## Pd2AsTe [P21/c]
GGA-PBEsol results
formation enthalpy: -0.4 eV per atom

## YZrB4 [P6/mmm], (11-20) surface, 8.0 Å film
r²SCAN results
work function Φ: 3.3 eV

## zirconium nickel silicide Zr4NiSi4 [C2/m], neutral missing Si atom (VSi) (9-fold site), relative to the pure elements, supercell of 27 atoms
MACE-MPA-0 (machine-learned potential) results
defect formation energy: 2.6 eV

## yttrium aluminum carbide Y6Al2C [Fm-3m], (111) face, t_film = 11.1 Å
r2SCAN+SOC results
remark: doubtful: it includes the strain energy of another functional's geometry
surface energy per unit area: 1.1 J/m2